Crystal; Symmetry; Theory; Remark; Energy of mixing from Mn3SnN and Ni3SnN in the Pm-3m structure [meV/atom]
MnNi2SnN; P4/mmm; DFT (PBEsol); doubtful: the cell and its end members may not have kept one structure; -34.20